Simulation summary

Within DFT (LDA), the (100) surface of K2PtSb2 [Cmcm] (10.3 Å film) (remark: doubtful: it includes the strain energy of another functional's geometry) is found to have a surface energy σ of 0.36 J/m2.

Within DFT-PBEsol, cesium tetrafluoroantimonate(III) [C2, No. 5] is found to have a formation energy of -2.54 eV atom⁻¹.

Within BLYP, ordered CaIrGa0.5Al0.5 [C2/c, No. 15] is found to have a calculated energy gap of 0.00 eV.

The neutral point defect Mg(Pd) (site 1 of 4) in Mg2Pd9Au [P4/mmm, No. 123] (24-atom supercell) was studied in DFT-r2SCAN, where its mean outward displacement of first-shell atoms from the defect site equals -0.006 Å and its greatest distance moved by any host atom equals 0.018 Å.

Within r²SCAN+D3(BJ)+SOC, As substituting for S (site 4 of 7) in Cd4Zn3S7 [Imm2] (1 in 14) (remark: doubtful: it includes the strain energy of another functional's geometry) is found to have a substitutional energy of 2.67 eV.

Within DFT-r2SCAN, the point defect In(Ga) in Zr2GaC [R3m, No. 160] (site fraction 1/7) is found to have an a of 3.322 Å, a c lattice constant of 21.66 Å, an average of the 13 shortest interatomic distances from the doping site of 3.235 Å and a relative change in volume per atom of 1.232 %.

The point defect Zr(La) in lanthanum orthoferrite (LaFeO3) (site fraction 1/8) was studied in DFT-r2SCAN, where its a equals 5.630 Å, its lattice constant b equals 7.852 Å, its c lattice constant equals 5.511 Å, its average of the 12 shortest interatomic distances from the doping site equals 2.618 Å and its relative change in volume per atom equals -0.914 %.

Within HSEsol, a (11-20)-oriented surface of C40 tantalum disilicide [P6422, No. 181] (film thickness 3.2 Å) (remark: doubtful) is found to have a N(E) within ~0.2 eV of EF of 0.300 states/eV per atom.

Within r²SCAN+D3(BJ)-ATM, the neutral point defect Va(As) (site 4 of 6) in In4Al3PAs6 [R3m, No. 160] (42-atom host supercell, chemical potentials taken from the elemental phases) (remark: doubtful: it includes the strain energy of another functional's geometry) is found to have a ΔEf of 2.62 eV.

Within HLE17, the point defect Sr(Ra) in RaPdO2 [Cmcm, No. 63] (dopant: Sr, 25%) is found to have a calculated largest spacing between adjacent energy levels near the Fermi level of 1.448 eV and a calculated HOMO-LUMO gap of 1.448 eV.

Within DFT-r2SCAN, Pt substituting for Ta in L12 TaRh3 [Pm-3m] (1 in 8) is found to have an a of 3.862 Å, an average of the 12 shortest interatomic distances from the doping site of 2.738 Å and a relative change in volume per atom of -0.108 %.

The neutral point defect Rb(i) in ordered RbAgSe0.5Te0.5 [P-6m2, No. 187] (24-atom supercell) was studied in DFT-HSE06, where its calculated largest spacing between adjacent energy levels near the Fermi level equals 0.483 eV and its calculated HOMO-LUMO gap equals 0.000 eV.

A neutral Ga-on-In antisite (next to 1 Ga and 3 Se) in InGa2AlSe4 [P3m1] (48-atom cell) was studied in r²SCAN+D3(BJ), where its mean outward displacement of first-shell atoms from the defect site equals -0.149 Å and its greatest distance moved by any host atom equals 0.176 Å.

Within vdW-DF3-opt1, the point defect Na(Hf) in NaCl-type hafnium monocarbide (site fraction 1/16) is found to have a N(E) within ~0.4 eV of EF of 0.258 states/eV per atom.

The neutral point defect Va(O) (site 3 of 4) in ordered Mg0.75Cd0.125Zn0.125O [C2/m, No. 12] (32-atom supercell) was studied in DFT-HSE06, where its mean outward displacement of first-shell atoms from the defect site equals -0.029 Å and its greatest distance moved by any host atom equals 0.283 Å.

Within DFT-r2SCAN, the neutral point defect Va(N) in GaAlNSb [Cc, No. 9] (40-atom supercell) is found to have a calculated largest spacing between adjacent energy levels near the Fermi level of 0.464 eV and a calculated HOMO-LUMO gap of 0.000 eV.

Within MACE-MPA-0 (machine-learned potential), Y3Pt2AuZn3 [P-62m] is found to have a Voigt–Reuss–Hill shear modulus of 32.69 GPa, an E_Hill of 87.18 GPa, a C11 of 123.3 GPa, a C12 of 61.70 GPa, a C13 of 74.51 GPa and a C33 of 116.5 GPa.

Within DFT-r2SCAN, a (10-11)-oriented surface of BaCu4P2 [R-3m, No. 166] (film thickness 6.9 Å) (remark: doubtful: the cells may differ in a second way, such as a distortion that only some of them made, so their differences needn't come from the stated change) is found to have a work function φ of 1.43 eV.

Ti substituting for Nb in NbRuCu [I4mm] (1 in 9) was studied in DFT-HSE06, where its substitutional energy equals -0.93 eV.

The point defect Si(Sn) in VPd9Sn2 [P4/mmm, No. 123] (site fraction 1/4) was studied in MS-PBEl (remark: doubtful: it includes the strain energy of another functional's geometry), where its substitutional energy equals 0.63 eV.

Within DFT-r2SCAN, the point defect Ni(Cu) in Ag3Cu2 [I4/mmm, No. 139] (site fraction 1/10) is found to have an a of 2.858 Å, a c lattice constant of 18.25 Å, an average of the 12 shortest interatomic distances from the doping site of 2.652 Å and a relative change in volume per atom of -0.359 %.

ordered In0.2Al0.8P [I-4, No. 82] was studied in AM05, where its hole conductivity effective mass (directional harmonic mean) equals 0.313 m0.

Within vdW-DF2, a (100)-oriented surface of Ni4Au3 [I4/mmm, No. 139] (film thickness 4.1 Å) is found to have a net magnetization of 0.41 μB/atom.

Ni6Ga8Al [R-3, No. 148] was studied in DFT-PBEsol, where its N(E) within ~0.4 eV of EF equals 0.280 states/eV per atom.